IrMnO4 (space group P2/m), -2% biaxial strain in the (100) plane; mBEEF (remark: doubtful); density of states within about 0.2 eV of the Fermi level: 0.411 states/eV per atom; spin polarisation near the Fermi level: 66.37 %; largest spin moment on one atom: 2.918 μB
VHf2S2Se4 (space group P-3m1), +0.8% uniaxial strain along [0001]; rVV10; density of states within about 0.2 eV of the Fermi level: 0.255 states/eV per atom; spin polarisation near the Fermi level: 77.68 %; largest spin moment on one atom: 1.252 μB; energy relative to the unstrained cell: 0.150 meV/atom; uniaxial stress, positive in tension: 0.293 GPa
InMnRh2 (space group P4/mmm); PBEsol; density of states within about 0.2 eV of the Fermi level: 0.635 states/eV per atom; mean Fermi velocity: 2.392 10⁵ m/s; spin polarisation near the Fermi level: 71.51 %; shear modulus (Hill average): 82.04 GPa; Young's modulus (Hill average): 214.7 GPa; elastic constant C11: 261.4 GPa
CuPd2Al (space group P4/mmm); PBEsol; density of states within about 0.2 eV of the Fermi level: 0.188 states/eV per atom; mean Fermi velocity: 6.817 10⁵ m/s; shear modulus (Hill average): 78.54 GPa; Young's modulus (Hill average): 206.0 GPa; elastic constant C11: 266.5 GPa; elastic constant C12: 132.2 GPa
BaZnIn (space group C2/m); N12; density of states within about 0.2 eV of the Fermi level: 0.805 states/eV per atom
UReB3 (space group P63/mmc), +3.6% biaxial strain in the (0001) plane, other dimensions held; r²SCAN; density of states within about 0.2 eV of the Fermi level: 0.812 states/eV per atom; energy relative to the unstrained cell: 59.33 meV/atom; mean in-plane stress, positive in tension: 21.28 GPa
SnTa2Se4 (space group Imm2), +1.2% biaxial strain in the (100) plane; SOGGA; density of states within about 0.2 eV of the Fermi level: 0.383 states/eV per atom
Ru2MoTi (space group P4/mmm), +1.6% biaxial strain in the (100) plane; WC (remark: doubtful: the average over energy may be far from the value at the Fermi level itself, and can even change the other way); density of states within about 0.2 eV of the Fermi level: 0.768 states/eV per atom
In5AgCu (space group I4mm); PBEsol; density of states within about 0.2 eV of the Fermi level: 0.434 states/eV per atom
Au4Pd (space group Immm); HSE06; density of states within about 0.2 eV of the Fermi level: 0.234 states/eV per atom
TaZrK2S6 (space group Fm-3m); LDA; density of states within about 0.2 eV of the Fermi level: 0.378 states/eV per atom
NiPd4Ru4 (space group I4/mmm); TASK; density of states within about 0.2 eV of the Fermi level: 1.380 states/eV per atom
PdMo3 (space group Pm-3n), on the lattice of Nb3Pd; HSE06; density of states within about 0.2 eV of the Fermi level: 0.834 states/eV per atom
Sn2Si4GeC (space group Pm), at 6 GPa; vdW-DF3-opt1; density of states within about 0.2 eV of the Fermi level: 0.115 states/eV per atom
TaS2 (space group R-3m), -2% uniaxial strain along [11-20]; rev-vdW-DF2; density of states within about 0.2 eV of the Fermi level: 0.487 states/eV per atom; mean Fermi velocity: 5.330 10⁵ m/s; energy relative to the unstrained cell: 4.196 meV/atom; uniaxial stress, positive in tension: -3.351 GPa
TiTa2SiC4 (space group P3m1); r²SCAN; density of states within about 0.2 eV of the Fermi level: 0.456 states/eV per atom; shear modulus (Hill average): 69.72 GPa; Young's modulus (Hill average): 187.6 GPa; elastic constant C11: 319.3 GPa; elastic constant C12: 129.8 GPa; elastic constant C13: 164.9 GPa
W2HfTa (space group Fm-3m); SCAN; density of states within about 0.2 eV of the Fermi level: 1.117 states/eV per atom; mean Fermi velocity: 5.752 10⁵ m/s
MoWSi3C5 (space group R3m), -4.5% biaxial strain in the (0001) plane; HSE06; density of states within about 0.2 eV of the Fermi level: 0.312 states/eV per atom
InGe2Te3 (space group Immm), -1.5% biaxial strain in the (001) plane; HISS+SOC; density of states within about 0.2 eV of the Fermi level: 0.245 states/eV per atom
In5N2Sb3 (space group Imm2); LDA; density of states within about 0.2 eV of the Fermi level: 0.248 states/eV per atom
VTi3C3N (space group R3m); HSE06; density of states within about 0.2 eV of the Fermi level: 0.217 states/eV per atom
Sn3Zn5La2 (space group P-4m2); r2SCAN+SOC; density of states within about 0.2 eV of the Fermi level: 0.219 states/eV per atom
Nb (space group Im-3m); sX-LDA; density of states within about 0.2 eV of the Fermi level: 1.431 states/eV per atom; mean Fermi velocity: 6.174 10⁵ m/s
Pt3S3Se2Te (space group P3m1); rev-vdW-DF2; density of states within about 0.2 eV of the Fermi level: 0.583 states/eV per atom